Simulation summary

[LAK] Rb2Ni3S4 (Fmmm), -2.25% uniaxial strain along [010], other dimensions held (remark: doubtful): hole mass (harmonic mean over directions) = 1.781 m_e
[rSCAN] ScAlN2 (P-6m2), on the lattice of GaAlN2: hole mass (harmonic mean over directions) = 0.393 m_e
[PBE] InGa2AlAs4 (Cm), +0.75% uniaxial strain along [001]: hole mass (harmonic mean over directions) = 0.100 m_e
[r2SCAN+D3(BJ)] Mo2Se3Te (Imm2), +3% biaxial strain in the (010) plane: hole mass (harmonic mean over directions) = 0.855 m_e, energy relative to the unstrained cell = 22.78 meV/atom, mean in-plane stress, positive in tension = 5.495 GPa
[PBE] Hf3Si3N8 (Pm) (remark: doubtful): hole mass (harmonic mean over directions) = 1.783 m_e
[PBE] Cd2SnGeO6 (R3) (remark: doubtful): hole mass (harmonic mean over directions) = 2.556 m_e
[PBE+D3(BJ)] beta-InSe (P63/mmc): hole mass (harmonic mean over directions) = 0.118 m_e; vs observed: InSe (hexagonal): hole mass 0.5 m_e (in the basal plane)
[PBEsol] Sc2O3 (C2/m), -2.4% uniaxial strain along [001]: hole mass (harmonic mean over directions) = 2.698 m_e, energy relative to the unstrained cell = 4.576 meV/atom, uniaxial stress, positive in tension = -4.716 GPa
[PW91+SOC] MgGeN2 (P3m1) (remark: doubtful: the gap is so narrow that the bands may be inverted): hole mass (harmonic mean over directions) = 0.583 m_e
[PBEsol] MgZnO2 (Cm), -1.5% biaxial strain in the (001) plane: hole mass (harmonic mean over directions) = 0.863 m_e, energy relative to the unstrained cell = 3.217 meV/atom, mean in-plane stress, positive in tension = -2.776 GPa
[PBE] magnesite (MgCO3): hole mass (harmonic mean over directions) = 3.299 m_e
[PBE] GaAlP2 (P-4m2), on the lattice of InAlP2: hole mass (harmonic mean over directions) = 0.213 m_e
[PBE] NaLiAl2O4 (Pc): hole mass (harmonic mean over directions) = 2.962 m_e
[rev-vdW-DF2] WMoTe4 (P-6m2), +2.4% shear strain between [1-100] and [0001] (remark: doubtful): hole mass (harmonic mean over directions) = 1.424 m_e
[PBEsol+SOC] InAlO3, two-dimensional crystal: hole mass (harmonic mean over directions) = 5.018 m_e
[PBEsol] Cs2CdPbBr6 (Fm-3m): hole mass (harmonic mean over directions) = 0.517 m_e, shear modulus (Hill average) = 9.70 GPa, Young's modulus (Hill average) = 25.82 GPa, elastic constant C11 = 49.68 GPa, elastic constant C12 = 13.27 GPa
[LDA] Mg5HgS6 (P3m1): hole mass (harmonic mean over directions) = 0.414 m_e
[PBE] Mg3Zn3Ga4N8 (C2): hole mass (harmonic mean over directions) = 0.403 m_e
[PBEsol] WSSe, two-dimensional crystal, +1% biaxial strain in its plane (remark: doubtful): hole mass (harmonic mean over directions) = 0.443 m_e
[GLLB-SC] ZnCdSeTe (Pmm2), +2% uniaxial strain along [010]: hole mass (harmonic mean over directions) = 0.230 m_e
[PBEsol] InNbC2 (P63mc): hole mass (harmonic mean over directions) = 0.708 m_e
[MS2] Bi2InSbTe6, two-dimensional crystal (remark: doubtful): hole mass (harmonic mean over directions) = 0.320 m_e
[optB88-vdW] Cd2Bi2S4IBr (Cm): hole mass (harmonic mean over directions) = 1.472 m_e
[PBEsol] SnSi3O8 (P3), +1.5% biaxial strain in the (0001) plane (remark: doubtful): hole mass (harmonic mean over directions) = 2.063 m_e